r2SCAN+D3(BJ) predicts that CuSe2NbO7 (Cmcm) has a formation energy of -1.35 eV per atom.

PBEsol predicts that a 2D form of ordered YCI0.5Br0.5 (remark: doubtful: it includes the strain energy of another functional's geometry) has a formation energy of -1.11 eV per atom.

PBEsol predicts that Cl6 Cs2 In1 Li1 (R-3m, #166) has a formation energy of -1.75 eV per atom.

r2SCAN predicts that Co4 Mo1 Ti1 (F-43m, #216) has a formation energy of 0.07 eV per atom.